Computed values

* SrScIrO6 (No. 149): DFT-r2SCAN μ_0M 0.18 T, spin polarization ratio at the Fermi level 100 %
* VPd5Au2 (Pbam): DFT-r2SCAN μ_0M 0.19 T, spin polarization ratio at the Fermi level 47 %
* cubic Laves phase LuCo2 (Fd-3m): DFT-r2SCAN μ_0M 0.58 T, spin polarization ratio at the Fermi level -69 %
* huntite-type GdAl3(BO3)4: DFT-r2SCAN μ_0M 0.45 T
* RbMgMoF6 (No. 74): r2SCAN+U μ_0M 0.24 T
* Mg4Co7As6 (No. 229): DFT-r2SCAN μ_0M 0.015 T, spin polarization ratio at the Fermi level 10 %
* MnPd14Au (No. 123): DFT-r2SCAN μ_0M 0.43 T, spin polarization ratio at the Fermi level -46 %
* Ti12Sb3Te (No. 47): DFT-r2SCAN μ_0M 0.39 T, spin polarization ratio at the Fermi level -21 %
* AcB12H12 (P31c): DFT-r2SCAN μ_0M 0.047 T, spin polarization ratio at the Fermi level 92 %
* Y7Ni2Se2 (No. 44): DFT-r2SCAN μ_0M 0.053 T, spin polarization ratio at the Fermi level 29 %
* Ba7ZnBi2O2 (No. 139): r2SCAN+rVV10 μ_0M 0.056 T, spin polarization ratio at the Fermi level -74 %
* V4GaAsN2 (No. 187): DFT-r2SCAN μ_0M 0.050 T, spin polarization ratio at the Fermi level -7 %
* SrUF6 (Fm-3m): r2SCAN+U μ_0M 0.12 T
* Zr5Bi (No. 189): DFT-r2SCAN μ_0M 0.010 T, spin polarization ratio at the Fermi level -1 %
* CaLaFe2O6 (No. 11): r2SCAN+U μ_0M 0.40 T, spin polarization ratio at the Fermi level 95 %
* NbFe4In (No. 216): DFT-r2SCAN μ_0M 1.12 T, spin polarization ratio at the Fermi level 23 %
* Ti6Ni5Ga (No. 2): DFT-r2SCAN μ_0M 0.18 T, spin polarization ratio at the Fermi level 19 %
* Na3Ca2TcO6 (C2/m): DFT-r2SCAN μ_0M 0.15 T
* Sc12MgCo6 (No. 204): DFT-r2SCAN μ_0M 0.011 T, spin polarization ratio at the Fermi level 5 %
* MnRuBe4 (No. 216): DFT-r2SCAN μ_0M 0.63 T, spin polarization ratio at the Fermi level 72 %
* NaRh2(P2O7)2 (No. 2): DFT-r2SCAN μ_0M 0.047 T, spin polarization ratio at the Fermi level -100 %
* Cd3InCr8S16 (No. 160): DFT-r2SCAN μ_0M 0.52 T, spin polarization ratio at the Fermi level 82 %
* La2CoZnN (No. 123): DFT-r2SCAN μ_0M 0.19 T, spin polarization ratio at the Fermi level -11 %
* CsNaPaBr6 (P-31c): r2SCAN+rVV10 μ_0M 0.031 T
* EuNpO3 (No. 62): DFT-r2SCAN μ_0M 1.50 T
* Cs2TlGdF6 (Fm-3m): DFT-r2SCAN μ_0M 0.35 T
* CsCr3S5 (No. 12): DFT-r2SCAN μ_0M 0.19 T
* Y2TiCo16 (No. 160): DFT-r2SCAN μ_0M 1.21 T, spin polarization ratio at the Fermi level -52 %
* Sr2ZnSi2 (No. 12): DFT-r2SCAN μ_0M 0.028 T, spin polarization ratio at the Fermi level 69 %
* Co2Fe3Sb(PO4)6 (No. 1): r2SCAN+U μ_0M 0.027 T
* Sr(VO)2(PO4)2·4H2O (Cc): r2SCAN+U μ_0M 0.091 T
* KTiVBr6 (No. 15): r2SCAN+U+rVV10 μ_0M 0.17 T